Calculated properties

Compound & Space group & lab value & Theory & Remark & Result \\
\hline
Cu$_{3}$NbSe$_{4}$(100)/Cu$_{3}$TaSe$_{4}$(100) stack & - & - & r²SCAN+rVV10 & - & closest atomic contact across the interface 2.43 Å \\
orthorhombic CsPbBr$_{3}$(010)/NiO(100) stack & - & - & r²SCAN+rVV10 & - & ideal work of separation (W$_{sep}$) 0.665 J/m²; closest atomic contact across the interface 2.70 Å; interface dipole Δ 0.174 eV \\
cubic LaAlO$_{3}$(110)/Si(110) & - & the interface of Si with LaAlO3 (amorphous): valence band offset 3.2 eV (Si's edge is the higher), conduction band offset 1.8 eV (LaAlO3's edge is the higher, film) & r²SCAN+rVV10 with HSE06 band edges & - & ΔE$_{v}$ (LaAlO$_{3}$ relative to Si) -4.34 eV; ΔE$_{c}$ (LaAlO$_{3}$ relative to Si) -0.587 eV \\
(110) Er2 Ir3 Mg1 surface & P4/mmm, #123 & - & r2SCAN & - & workfunction 4.01 eV \\
Cu1 Na3 O12 Ta4 & R3, #146 & - & r2SCAN & - & ΔH$_{f}$ -2.72 eV per atom \\
BaZrN$_{2}$(001)/BaHfN$_{2}$(001) & - & - & r²SCAN+rVV10 with HSE06 band edges & - & ΔE$_{v}$ (BaZrN$_{2}$ relative to BaHfN$_{2}$) -0.0329 eV; ΔE$_{c}$ (BaZrN$_{2}$ relative to BaHfN$_{2}$) -0.192 eV \\
KI(100)/ZnP$_{2}$(001) & - & - & r²SCAN+rVV10 with HSE06 band edges & - & ΔE$_{v}$ (KI relative to ZnP$_{2}$) -2.21 eV; ΔE$_{c}$ (KI relative to ZnP$_{2}$) 0.379 eV \\
MgO(100)/CaTe(100) & - & - & r²SCAN+rVV10 with HSE06 band edges & - & ΔE$_{v}$ (MgO relative to CaTe) -2.49 eV; ΔE$_{c}$ (MgO relative to CaTe) 2.18 eV \\
film of Ta$_{2}$Si(101) on monoclinic HfO$_{2}$(111) & - & - & r²SCAN+rVV10 with HSE06 band edges & this method failed a lab check: a barrier's change between two metals on one substrate & Schottky barrier height for electrons 1.41 eV; Schottky barrier height for holes 4.26 eV \\
TaGe$_{2}$(10$\bar{1}$0)/CaO(100) stack & - & - & r²SCAN+rVV10 & - & closest atomic contact across the interface 2.01 Å; interface dipole Δ 2.48 eV \\
Re(0001) on C-ended WC(0001) (tungsten carbide structure) & - & - & r²SCAN+rVV10 & - & separation work 6.94 J/m²; W$_{ad}$ (capped at 2γ_metal) 6.41 J/m²; contact angle 0 °; interface distance d$_{int}$ 1.49 Å \\
InP(110)/AlF$_{3}$(10$\bar{1}$4) stack & - & - & r²SCAN+rVV10 & - & ideal work of separation (W$_{sep}$) 0.742 J/m²; closest atomic contact across the interface 2.20 Å; interface dipole Δ -2.08 eV \\
C1 N3 Sc4 & P4/mmm, #123 & - & r2SCAN & - & magnetic moment per atom 0.00 μB/atom \\
LaCuO$_{3}$(11$\bar{2}$0)/CoSi$_{2}$(110) stack & - & - & r²SCAN+rVV10 & - & ideal work of separation (W$_{sep}$) 3.80 J/m²; closest atomic contact across the interface 1.75 Å; work function difference (LaCuO$_{3}$ minus CoSi$_{2}$) 1.22 eV \\
Immm V3B4(001) on Pm-3m BaSnO3(100) & - & - & r²SCAN+rVV10 with HSE06 band edges & this method failed a lab check: a barrier's change between two metals on one substrate & Schottky barrier height for electrons -0.869 eV; Schottky barrier height for holes 3.45 eV \\
R-3m Bi(01-12) on P42/mnm SnO2(110) & - & - & r²SCAN+rVV10 & - & closest atomic contact across the interface 2.23 Å; interface dipole Δ -2.01 eV \\